Computed values

| Compound | Space group | System | Theory | Mean density of states in a window of roughly ±0.2 eV centred on E_F [states/eV per atom] |
|---|---|---|---|---|
| ZrTa2Ir2Ga2(10-11) surface | No. 166 | 11.1 Å film | HSE06 hybrid DFT | 0.530 |